Simulation summary

InGaS2, sheet / DFT-LDA (remark: doubtful) / electron affinity 4.2 eV